DFT results

## tetragonal Fe$_{6}$Ga$_{2}$C (P4/mmm)
r²SCAN, for the best-conducting or the mean polarisation results
remark: above a zero of ε1 at 0.39 eV that is too damped to count
energy ħω_pl of the lowest plasma resonance (highest-conductivity or mean polarisation): 18.01 eV